{"formula": "elementary step Al(CH3CH(CH2)CH3)F2* → F* + Al(CH3CH(CH2)CH3)F* on the Al termination of Al3Ti(110)", "xc": "harmonic transition-state theory on r2SCAN+rVV10//rev-vdW-DF2", "remark": "the same calculation in rev-vdW-DF2 missed its lab check on barriers", "log10 k_fwd (s⁻¹) at 200 °C": 5.7, "log10 k_fwd (s⁻¹) at 300 °C": 7.0, "log10 k_fwd (s⁻¹) at 400 °C": 7.9, "log₁₀(k_−1/s⁻¹), reverse step, per site with θ = 1 for each reacting adsorbate, T = 300 °C": 10.9, "log10 of the reactive sticking coefficient at 300 °C": 0.0}
{"formula": "*CH3C(CH2)(CH3)NH2 + *O → *CH3C(CH)(CH3)NH2 + *OH on Ru(0001)", "xc": "harmonic transition-state theory on RPBE//rev-vdW-DF2", "base-10 logarithm of the per-site forward rate constant in s⁻¹ at 200 °C and unit coverages": -0.5, "base-10 logarithm of the per-site forward rate constant in s⁻¹ at 300 °C and unit coverages": 2.0, "base-10 logarithm of the per-site forward rate constant in s⁻¹ at 400 °C and unit coverages": 3.7, "log₁₀(k_−1/s⁻¹), reverse step, per site with θ = 1 for each reacting adsorbate, T = 300 °C": 4.8}
{"formula": "loss of one Cl atom from adsorbed SiHCl2 to the Rh(111) surface, leaving SiHCl* and Cl*", "xc": "harmonic transition-state theory on RPBE//rev-vdW-DF2", "log10 k_fwd (s⁻¹) at 200 °C": 11.8, "log10 k_fwd (s⁻¹) at 300 °C": 11.9, "log10 k_fwd (s⁻¹) at 400 °C": 12.0, "log₁₀(k_−1/s⁻¹), reverse step, per site with θ = 1 for each reacting adsorbate, T = 300 °C": 7.6}
{"formula": "reaction CNH2* → NH2* + C* on N-terminated ε-TaN(10-11)", "xc": "harmonic transition-state theory on optB88-vdW//rev-vdW-DF2", "remark": "the same calculation in rev-vdW-DF2 missed its lab check on barriers", "log10 k_fwd (s⁻¹) at 200 °C": 2.5, "log10 k_fwd (s⁻¹) at 300 °C": 4.4, "log10 k_fwd (s⁻¹) at 400 °C": 5.7, "log₁₀(k_−1/s⁻¹), reverse step, per site with θ = 1 for each reacting adsorbate, T = 300 °C": -2.5}